* diffusion of the Ir vacancy along the Σ5 (310)[001] symmetric tilt grain boundary in CsCl-type IrAl: DFT-PBEsol (remark: not checked against measurements) segregation energy relative to the same defect in bulk IrAl (negative = favourable) 0.69 eV